Q: What does ωB97X-D3(BJ) give for the transition state of the gas-phase ligand exchange Co(tmeda)Cl2 + SiH(CH3)3 → CoH(tmeda)Cl + SiCl(CH3)3 (quartet path; tmeda: tetramethylethylenediamine)?
A: The forming Si–Cl bond length is 2.35 Å and the forming-bond Si-Cl Mayer BO is 0.64.

Q: What does GGA-PBEsol give for the band of the umbrella of CH3 bonded to three Mo (mixed with the antisymmetric deformation of CH3 bonded to three Mo; one mode per cell) at the reacting site before the step Me* + H* → CH4 (earlier: CH4 dissociates at a bond to H) on bare Mo(110) (1.1 nm² cell) (remark: such values missed their lab check in r2SCAN+rVV10)?
A: The ν̃_harm is 1188 1/cm.

Task: estimate the transition-state theory on PBEsol with r2SCAN+rVV10's prefactor result for an adsorbed Ru monomer at a type-B step (triangular microfacet) on Au(111) (remark: the same calculation in r2SCAN+rVV10 missed its lab check on barriers; the adatom is metastable, as it's lower once it enters or rearranges the surface; the prefactor is assumed, and may be tenfold off; only a scale, as the barrier is under 3 kT).
Answer: kex,down per path (T = 25 °C) 6.9e+11 s⁻¹, kex,down per path (T = 100 °C) 8.7e+11 s⁻¹, kex,down per path (T = 250 °C) 1.1e+12 s⁻¹ and kex,down per path (T = 400 °C) 1.3e+12 s⁻¹

Q: What does r²SCAN give for Ca and Hf co-doped wurtzite AlN (8.33% and 8.33% of cation sites, respectively) ((0001) film, +2% biaxial strain, one Al40Ca4Hf4N48 SQS, lowest-barrier unconstrained switching path found, 48 f.u.) (remark: not checked against measurements)?
A: The ΔEsw (switching barrier) is 61.1 meV per formula unit.

Q: What does PBEsol ΔSCF on r2SCAN+rVV10 geometries give for a surface Ge atom (bonded to 3 Ge, and to Cl of the adsorbate; 1.7 Å below the adsorbate-free surface's top heavy atom) beside reacted BCl3 (split into BCl2HO (with OH from the slab, with no bond to the surface) and Cl (on Ge)) on (2×1)-reconstructed Ge(100) surface with one Ge–OH and one Ge–H per dimer, all Ge–OH on the same side of the row (at a coverage of 0.78/nm²) (remark: its lab check passed, but had no case like this; a 3p hole stands in for the 3d one; other products may be lower)?
A: The Ge 3d5/2 binding energy (referenced to the vacuum level of the adsorbate-free surface, calibrated to one measured line) is 34.41 eV and the ΔBE(Ge 3d5/2) vs. the substrate peak is 0.54 eV.

Q: What does PBEsol on HSE06 geometries give for Ir on the Zr site (Ir_{Zr}) in m-ZrO2 (charge +3, spin 2, about C1 symmetry, nucleus: O with 1 Ir at 1.86 Å and 2 Zr at 2.20 to 2.26 Å, 1.86 Å from the atom with the most spin) (remark: not a gapped ground state in this method)?
A: The ¹⁷O isotropic hyperfine coupling constant is -3.19 MHz, the ¹⁷O anisotropic hfi parameter (A∥ − a)/2 is 5.94 MHz, the eQV_zz/h at the ¹⁷O nucleus is -4.36 MHz and the net spin within the atom's Voronoi cell is 0.309 electrons.

Task: estimate the HSE06 result for an oxygen–zirconium divacancy (V_{O}–V_{Zr}) in HfZrO4 in Pc, no. 7 (O site, 1 Hf + 2 Zr neighbours at a mean 2.11 Å, net moment 1 μB at charge -1 and 0 μB at charge -2) (remark: one charge is never the lowest (negative U); the host also self-traps holes; such energies were too low in their lab check).
Answer: photon energy of vertical emission on hole capture at charge -2, if radiative 0.15 eV and Franck-Condon photoionization energy for hole release from charge -1 2.94 eV

Task: estimate the r2SCAN molecular dynamics result for one impact of a neutral 50 eV Ar atom on Cl-exchanged α-quartz SiO2(0001) (9.7 geminal silanols per nm², 6.3 OH→Cl exchanges per nm²) (perpendicular incidence, aimed 0.1 Å off the highest Si atom, path 1.97 Å from Cl (2.7 Å above the top) and 1.32 Å from H (1.7 Å above the top), substrate at 0 K, depths from the host's highest atom, positive downward, negative above) (remark: the total energy wasn't well conserved; one trajectory, not a mean).
Answer: Ek(slab) after 0.8 fs 0.00 eV, Ek(slab) after 5 fs 0.00 eV, Ek(slab) after 9.2 fs 0.00 eV, Ek(slab) after 13.4 fs 0.06 eV, Ek(slab) after 17.7 fs 0.44 eV and Ek(slab) after 22.1 fs 1.51 eV